Task: estimate the r2SCAN+rVV10 result for Lu-doped polar orthorhombic ZrO2 (Pca2₁) with Lu on 6.25% of cation sites and charge-compensating vacancies on 1.56% of O sites (ε = -2% (biaxial), (111) film, Zr30Lu2O63 SQS supercell, uniform P reversal, oxygen moving across the cation planes via a Pbcm structure) (remark: this method missed its lab check; real films switch at far lower fields).
Answer: intrinsic coercive field from the path's steepest slope (forward) 14.1 MV/cm and intrinsic coercive field from the path's steepest slope (backward) 12.9 MV/cm

Q: What does r2SCAN+rVV10 give for Sc-doped polar orthorhombic HfO2 (Pca2₁) with Sc on 12.5% of cation sites and charge-compensating vacancies on 3.12% of O sites (+2% biaxially strained (001) film, disorder represented by a single Hf28Sc4O62 SQS, concerted polarization flip, polar and spacer layers exchanging roles) (remark: this method missed its lab check; the path passes a structure below both polar states; real films switch at far lower fields)?
A: The intrinsic coercive field from the path's steepest slope (forward) is 21.4 MV/cm and the intrinsic coercive field from the path's steepest slope (backward) is 14.8 MV/cm.

Q: What does LDA give for wurtzite GaN co-doped with Zn (12.5% of cation sites) and Ge (12.5% of cation sites) (no applied stress, one quasirandom Ga36Zn6Ge6N48 supercell, single-domain homogeneous reversal by way of the h-BN-type structure) (remark: the same calculation in r2SCAN+rVV10 missed its lab check; real films switch at far lower fields)?
A: The intrinsic coercive field from the path's steepest slope (forward) is 39.4 MV/cm and the intrinsic coercive field from the path's steepest slope (backward) is 39.2 MV/cm.

Task: estimate the r2SCAN+rVV10 result for wurtzite GaN co-doped with Zn (8.33% of cation sites) and Zr (8.33% of cation sites) (Ga40Zn4Zr4N48 SQS (one configuration), (0001) film strained biaxially by -2%, homogeneous +P to -P or reverse switching through the layered hexagonal structure) (remark: this method missed its lab check; real films switch at far lower fields).
Answer: intrinsic coercive field from the path's steepest slope (forward) 44.3 MV/cm and intrinsic coercive field from the path's steepest slope (backward) 43.1 MV/cm